{"compound": "Ba3SrZn2P2Sb2", "space_group": "Pm", "method": "DFT (r2SCAN)", "mean distance between the P site and its first-shell neighbors [Å]": 2.269}